Calculated properties

Au on Se's site in free-standing monolayer 2H-WSe2 was studied in rev-vdW-DF2, where its charge state with the lowest formation energy at midgap E$_{F}$ equals 0.00 e.

Within HSE, Ni substitutional at the S site of freestanding single-layer 2H-WS$_{2}$ is found to have a charge state with the lowest formation energy at midgap E$_{F}$ of 0.00 e, a highest stable charge state of 1 e and a lower limit of the stable charge-state range of -1 e.

an adatom of Pd on free-standing monolayer 2H-MoS2 was studied in dielectric-dependent range-separated hybrid r2SCAN, where its charge state with the lowest formation energy at midgap E$_{F}$ equals 0.00 e, its highest stable charge state equals 1 e and its lower limit of the stable charge-state range equals 0.00 e.

a single Al atom adsorbed on a suspended 2H-MoTe$_{2}$ monolayer was studied in HSE, where its charge state with the lowest formation energy at midgap E$_{F}$ equals 1 e, its highest stable charge state equals 1 e and its lower limit of the stable charge-state range equals -1 e.